Computed values

formula; symmetry; case; theory; remark; average electron effective mass [m0]
rhombohedral AlBiO₃; -; -2.25% equibiaxial strain in (0001), other strain components zero; DFT (LDA); -; 0.34
ordered Ge₀.₅Si₂.₅N₄; Pm, No. 6; -2% (010) biaxial strain; DFT-PBEsol; -; 0.50
CdZn2S2Se; P3m1; +2.4% biaxial strain in the (0001) plane; PBE+D3(BJ); -; 0.13
ordered Sn₀.₅Si₀.₅O₂; C2, No. 5; at 4 gigapascals; r2SCAN+rVV10; -; 0.52
Li2GeS3; Cc; -; SCAN; doubtful; 1.33
GeSb2S2Te2; R3m; +3% biaxial strain in the (0001) plane, other dimensions held; rVV10; -; 0.33
TaAu₃S₂Te₂; Cmm2, No. 35; -2.4% (010) biaxial strain; DFT (LDA); -; 0.25
Hf₃N₂O₃; Cmcm, No. 63; -; DFT-r2SCAN; doubtful: the result may have an error that comes from the set-up or the analysis; 1.26